Simulation summary

nickel diarsenide (C2/c), uniaxially strained by +3% along [001] / GGA-PBEsol / distance from arsenic to the furthest atom in its first coordination sphere: 2.496 Å / average strain perpendicular to the loading direction: -0.826 %
MnNaAsO4 (Pnma) / GGA-PBE (remark: not the ground state) / distance from arsenic to the furthest atom in its first coordination sphere: 1.731 Å
VGaCs4As4 (I222), biaxially strained by -3.6% in the (010) plane / GGA-PBEsol / distance from arsenic to the furthest atom in its first coordination sphere: 2.475 Å / perpendicular strain ε⊥ along the (010) normal: 4.461 %
ordered NbAs0.5P0.5 (Pc), uniaxially strained by -0.5% along [100] / r2SCAN meta-GGA / distance from arsenic to the furthest atom in its first coordination sphere: 2.607 Å / average strain perpendicular to the loading direction: 0.109 %
ordered TaAs0.5P0.5 (Imm2) / r2SCAN meta-GGA / distance from arsenic to the furthest atom in its first coordination sphere: 2.613 Å
VCr2As2I2 (C2/m), biaxially strained by +1% in the (001) plane / GGA-PBEsol / distance from arsenic to the furthest atom in its first coordination sphere: 2.507 Å / perpendicular strain ε⊥ along the (001) normal: -1.032 %
ordered Co3As0.5P0.5 (C2), biaxially strained by -1% in the (010) plane / GGA-PBEsol / distance from arsenic to the furthest atom in its first coordination sphere: 2.431 Å / perpendicular strain ε⊥ along the (010) normal: 1.151 %
ordered Ga0.625Al0.375As0.25Sb0.75 (Pm), uniaxially strained by +2.4% along [010] / GGA-PBEsol / distance from arsenic to the furthest atom in its first coordination sphere: 2.559 Å / average strain perpendicular to the loading direction: -0.635 %
Ni4As3Bi (Pmm2) / GGA-PBE / distance from arsenic to the furthest atom in its first coordination sphere: 2.764 Å
GaFeMnAs (P21), biaxially strained by +1.5% in the (010) plane / GGA-PBEsol / distance from arsenic to the furthest atom in its first coordination sphere: 3.025 Å / perpendicular strain ε⊥ along the (010) normal: -1.157 %
ordered In0.75Al0.25Sb0.75As0.25 (Pm), uniaxially strained by +3.6% along [010] / GGA-PBE / distance from arsenic to the furthest atom in its first coordination sphere: 2.735 Å / average strain perpendicular to the loading direction: -1.017 %
SnZnPAs (Pmm2), uniaxially strained by -1% along [010] / GGA-PBE / distance from arsenic to the furthest atom in its first coordination sphere: 2.630 Å / average strain perpendicular to the loading direction: 0.243 %